Computed values

## Ni<sub>4</sub>La<sub>2</sub>MgSb<sub>3</sub> [P-4m2, #115], neutral vacancy on the antimony sublattice (4-fold site), 30 atoms per supercell, pure elements as reference
DFT-r2SCAN results
defect formation energy: 4.26 eV

## Cs2PdTe2 [Immm], (010) surface, 8.2 Å film
HSEsol+SOC results
remark: doubtful: it includes the strain energy of another functional's geometry
surface energy γ: 0.30 J/m2

## AlAgSiTeSe<sub>3</sub> [P1, #1]
DFT-r2SCAN results
atomic volume: 26.4 Å³/atom

## Co<sub>3</sub>ScB<sub>2</sub> [P6/mmm, #191], magnesium replacing scandium, on 1 of 6 sublattice sites
DFT-r2SCAN results
cell parameter a: 4.897 Å
c: 2.896 Å
mean dopant–neighbour distance over the 20 closest atoms: 2.847 Å
atomic volume change ΔΩ/Ω<sub>0</sub>: -0.180 %